Calculated properties

| compound | symmetry | method | mean electron mass [m_e] |
|---|---|---|---|
| KLaHf2O6 | No. 38 | r2SCAN+rVV10 | 0.65 |